First-principles data

- Pd<sub>2</sub>Te<sub>2</sub>SeS (space group #4): BEEF-vdW (remark: doubtful: it includes the strain energy of another functional's geometry) formation enthalpy -0.14 eV per atom
- Cr<sub>2</sub>Hf<sub>2</sub>C<sub>3</sub> (001) surface (space group #12), 4.8 Å thick layer: PET-OMat-S (machine-learned potential) specific surface energy 2.15 J m-2
- CrSbS3 (space group Pnma), (001) surface, 6.3 Å film: DFT-r2SCAN electron affinity χ 3.94 eV
- TaNbMoP<sub>3</sub> (space group #8), neutral P vacancy (V<sub>P</sub>) (next to 3 Mo, 2 Nb and 1 Ta), cell size N<sub>atoms</sub> = 36: DFT-r2SCAN mean outward displacement of first-shell atoms from the defect site 0.019 Å, maximum host-atom displacement 0.103 Å
- Mn3Pt2Ni5 (space group Pmmm): DFT-PBEsol wavenumber of the lowest-lying optical phonon at the Brillouin zone centre (negative if imaginary) 55.45 1/cm
- Al<sub>5</sub>PAsSb<sub>3</sub> (100) surface (space group #44), 8.4 Å thick layer: sX-LDA electron affinity χ 4.29 eV
- PdNi<sub>4</sub>AlP (space group #123): DFT-HSE06 D(E) averaged from about 0.4 eV below to about 0.4 eV above E<sub>F</sub> 0.139 states/eV per atom
- SnGe<sub>2</sub>SiSe<sub>8</sub> (space group #3): LAK computed E<sub>g</sub> 2.39 eV
- Ca<sub>5</sub>P<sub>8</sub> (space group #12), K at the Ca position (K<sub>Ca</sub>) (site 1 of 3), 1 of 10 replaced: vdW-DF3-opt2 substitutional energy 2.68 eV
- As2Se3 (space group C2/m), Rh substituting for As (6-fold site), 1 in 12: rVV10 computed widest DOS gap near the Fermi level E<sub>F</sub> 0.536 eV, computed highest occupied to lowest unoccupied eigenvalue gap 0.536 eV [experiment: undoped As2Se3 (amorphous): optical gap 1.76 eV (298 K, Tauc gap)]
- CdC<sub>4</sub>N<sub>2</sub>H<sub>4</sub>Cl<sub>2</sub> (100) surface (space group #12), 11.5 Å thick layer: DFT (LDA) ionization potential 6.43 eV
- AcZn2PN4 (space group I-42m), C substituting for N, 1 in 16: DFT-PBEsol (remark: doubtful) M<sub>tot</sub> per cell 0.333 μ_B, maximum local spin moment 0.105 μ_B
- Fe4Pt2Pd3 (space group C2/m): PBEsol+DMFT largest local d moment surviving at long times in the paramagnet 2.803 μ_B, highest instantaneous on-site magnetic moment of the d electrons 2.953 μ_B
- MgY2Rh4P3 (space group C222): DFT-HSE06 D(E) averaged from about 0.4 eV below to about 0.4 eV above E<sub>F</sub> 0.297 states/eV per atom
- CaNiPd3Ga6 (space group P-6m2): DFT-r2SCAN (remark: doubtful) G<sub>H</sub> 30.29 GPa, Young's modulus (Voigt–Reuss–Hill average) 83.48 GPa, VRH Poisson's ratio 0.378, aggregate compressional wave velocity V<sub>P</sub> 4.462 km/s, shear sound speed (polycrystalline) 1.977 km/s, Debye characteristic temperature from elastic data 262.1 K
- Ag2W2O7 (space group P-1), Co substituting for Ag (site 1 of 2), 1 in 8: r²SCAN+rVV10 computed widest DOS gap near the Fermi level E<sub>F</sub> 0.910 eV, computed highest occupied to lowest unoccupied eigenvalue gap 0.000 eV